Simulation summary

| compound | space group | case | theory | remark | result |
|---|---|---|---|---|---|
| InAs | P6<sub>3</sub>/mmc, No. 194 | - | HSE06 | - | density of states within about 0.4 eV of the Fermi level 0.334 states/eV per atom; highest zone-centre vibration of the computed cell 168.3 cm⁻¹ |
| InAgAuPd | I-4m2, No. 119 | - | PBEsol | - | lowest optical phonon at the zone centre (negative if imaginary) 90.20 cm⁻¹ |
| ordered BeSn<sub>0.5</sub>Si<sub>0.5</sub>P<sub>2</sub> | I-4, No. 82 | - | r2SCAN | - | density 3.286 g/cm³; mean distance to the nearest neighbour 2.230 Å; lattice constant a 5.262 Å; lattice constant c 10.54 Å; mean distance from the Sn site to its 4 nearest neighbours 2.488 Å |
| Rb2LiAlF6 | P-3m1 | -2% biaxial strain in the (11-20) plane | DD-PBE0+SOC | - | computed smallest direct gap 13.24 eV |
| HgBaNaAs | F-43m, No. 216 | - | TASK | - | computed smallest direct gap 1.891 eV |
| RbC<sub>2</sub>N<sub>2</sub>Br | C2/m, No. 12 | - | HSE06 | - | computed band gap 6.69 eV |
| Mo<sub>2</sub>Ta | Cmme, No. 67 | - | PBEsol | - | density of states within about 0.2 eV of the Fermi level 0.556 states/eV per atom; Drude plasma energy (mean over directions) 6.942 eV; resistivity times mean free path, ρλ (mean over directions) 8.234 10⁻¹⁶ Ω m² |
| MoZrHfN<sub>3</sub> | P-6m2, No. 187 | - | vdW-DF3-opt1 | doubtful: it includes the strain energy of another functional's geometry | formation energy -1.39 eV per atom |